Simulation summary

r2SCAN+rVV10 run on unsupported 5-cation-layer (111) slab cleaved from ferroelectric o-ZrO2 (Pca21), polar c axis, F⁻ adsorption on the positive face and F-for-O substitution on the negative face, 2 of each per 46 Å² surface cell (remark: not checked against measurements) finished: bulk-normalized polar displacement at the slab center (component along the bulk polarization) = 200 %, modulus of the in-plane polar displacement uIP (cations relative to anions, slab centre) = 0.475 angstrom, polar displacement of cations relative to anions at the film center, toward the positive surface = 0.330 angstrom